tetragonal HfO₂:Ti (P42/nmc, Ti at 6.25% of cations), clamped to the polar phase's (001) plane at -2% biaxial strain, in its own lowest orientation, one quasi-random Hf30Ti2O64 cell by r2SCAN (remark: not checked against measurements; the tetragonal cell is distorted, and is tetragonal only on average) => shortest pseudocubic lattice parameter 4.911 Å, second-longest pseudocubic lattice parameter 5.137 Å, longest pseudocubic lattice constant 5.260 Å
Hf₀.₅Zr₀.₅O₂ with the monoclinic P21/c structure, Gd acceptors on 12.5% of the cation sublattice, O-site vacancies (3.12%) providing charge compensation, clamped to the polar phase's (001) plane at -2% biaxial strain, in its own lowest orientation, one quasi-random Hf14Zr14Gd4O62 cell by r²SCAN+rVV10 (remark: not checked against measurements) => shortest pseudocubic lattice parameter 4.985 Å, second-longest pseudocubic lattice parameter 5.162 Å, longest pseudocubic lattice constant 5.402 Å
P42/nmc tetragonal Hf₀.₅Zr₀.₅O₂, Y on 12.5% of cation sites, compensating O vacancies on 3.12% of O sites, clamped to the polar phase's (001) plane at +2% biaxial strain, in its own lowest orientation, one quasi-random Hf14Zr14Y4O62 cell by PBEsol (remark: not checked against measurements; the tetragonal cell is distorted, and is tetragonal only on average) => shortest pseudocubic lattice parameter 5.064 Å, second-longest pseudocubic lattice parameter 5.174 Å, longest pseudocubic lattice constant 5.350 Å
monoclinic (P21/c) Hf0.5Zr0.5O2 with Ca on 6.25% of the cation sites and compensating vacancies on 3.12% of the O sites, clamped to the polar phase's (001) plane at +2% biaxial strain, in its own lowest orientation, one quasi-random Hf15Zr15Ca2O62 cell by r²SCAN+rVV10 (remark: not checked against measurements) => shortest pseudocubic lattice parameter 5.146 Å, second-longest pseudocubic lattice parameter 5.153 Å, longest pseudocubic lattice constant 5.362 Å